DFT results

Q: What does optB88-vdW//r²SCAN+rVV10 give for tricarbonyl(trimethylenemethane)ruthenium adsorbed on a full inhibitor layer of aniline (bound by aniline → C6H6N* + ½ H2; 1.9 per nm²), less one molecule per cell, on clean Ru(0001) (slab cell with a surface area of 1.57 nm²) (remark: not checked against measurements)?
A: The adsorption energy for molecular (undissociated) adsorption, negative if favourable is -3.19 eV.

Q: What does r²SCAN+rVV10 give for an (010)-oriented 180° domain boundary in polar orthorhombic ZrO2, space group Pca2_1 (tetragonal distortion pattern preserved, polar layers aligned, strain perpendicular to the polar axis of 0% along a and -1.5% along b) (remark: not checked against measurements)?
A: The computed energy band gap (of a single domain, on the supercell's k-mesh) is 4.38 eV, the computed energy band gap (with the walls, on the supercell's k-mesh) is 4.32 eV, the valence band edge relative to the single-domain value is 0.08 eV and the conduction band offset relative to a single domain is 0.02 eV.

Q: What does r²SCAN ΔSCF on r²SCAN+rVV10 geometries give for a surface Zn atom (bonded to 3 O, and to O of the adsorbate; 1.2 Å below the adsorbate-free surface's top heavy atom) beside reacted EtOH (split into C2H5O (on Zn) and H (on O)) on hydroxylated wurtzite ZnO(0001) surface with 5.6 OH per nm² in bridge sites (adsorbate coverage of 0.92 per nm²) (remark: the slab has an unscreened polarization field; the slab's own field lowers the top's lines by roughly 0.2 eV against the substrate's; other products may be lower)?
A: The Zn 2p3/2 binding energy shift relative to the substrate peak is 0.10 eV and the Zn 2p3/2 BE shift from the substrate line (initial-state part only) is -0.08 eV.

Task: estimate the r²SCAN + one-dimensional multiphonon theory with HSE06 coupling result for N(O) in GaInO4Zn (P2/m) (cation-ordered structure, O site coordinated by 3 In + 1 Zn, average distance 2.12 Å, total magnetic moment 1 μB for q = +4 and 2 μB for q = +3, metastable configuration for q = +3) (remark: it has rearranged away from the named sites; one charge is never the lowest (negative U); an unsure charge correction; from an extrapolated curve; near or past the s-wave limit, so it only shows fast capture; such values missed their lab check badly, and real capture can be far faster).
Answer: σn(T = 300 K) for direct multiphonon capture of an electron at a defect of charge +4 1e-11 cm²